Simulation summary

Q: What does HSE give for a chlorine-for-nitrogen substitution in wurtzite aluminium nitride (charge -1, spin 1/2, about Cs symmetry, nucleus: Al with 3 N at 1.88 to 1.97 Å and 1 Cl at 2.36 Å, 2.94 Å from the atom with the most spin, mean of 2 alike) (remark: the isotropic part lacks core polarization)?
A: The principal ²⁷Al hyperfine value (smallest in size) is 198 MHz, the principal ²⁷Al hyperfine value (middle in size) is 205 MHz and the principal ²⁷Al hyperfine value (largest in size) is 252 MHz.

Task: estimate the HSE result for a germanium-for-aluminum substitution next to hydrogen at an interstitial site in corundum (aluminum(III) oxide) (charge -1, spin 1/2, about C3 symmetry, nucleus: Al with 6 O at 1.80 to 1.99 Å, 3.83 Å from the atom with the most spin, mean of 3 alike) (remark: the isotropic part lacks core polarization).
Answer: principal ²⁷Al hyperfine value (smallest in size) 3.07 MHz, principal ²⁷Al hyperfine value (middle in size) 3.58 MHz and principal ²⁷Al hyperfine value (largest in size) 4.99 MHz